Computed values

1. Ir(CH2CHCHCH2)Cp/CH<sub>3</sub>OH thermal ALD process for Ir on Ir(211), doses: 10 Pa for 2 s then 100 Pa for 10 s, with 5 s purges: a mean-field microkinetic model on r2SCAN+rVV10//rev-vdW-DF2 (worse than guessing on published processes) (remark: this model missed its lab check; every site acts as a step edge in the model; the precursor already loosens a ligand as it lands; the model has no sink for the precursor's carbon, so any that stays limits growth; no growth of Ir, with solid C favoured; that may be false, as this functional puts deposition too far uphill) net growth per cycle (GPC) of Ir at 200 °C 0.00 atoms/nm², net growth per cycle (GPC) of Ir at 300 °C 0.00 atoms/nm², net growth per cycle (GPC) of Ir at 400 °C 0.00 atoms/nm²
2. thermal ALD recipe for IrSi (pulse order: IrCl(CO)<sub>3</sub>, SiH<sub>4</sub>) on IrSi(011) with Si surface termination (b < a < c cell), doses: 10 Pa for 2 s then 100 Pa for 10 s, with 5 s purges: a mean-field microkinetic model on optB88-vdW//rev-vdW-DF2 (worse than guessing on published processes) (remark: this model missed its lab check; growth from the precursor alone may be false; the model has no sink for the precursor's carbon, so any that stays limits growth; some by-products' volatility is assumed; self-limited growth, off the film's composition) net growth per cycle (GPC) of Ir at 300 °C 8.3 atoms/nm², net growth per cycle (GPC) of Si at 300 °C 14 atoms/nm²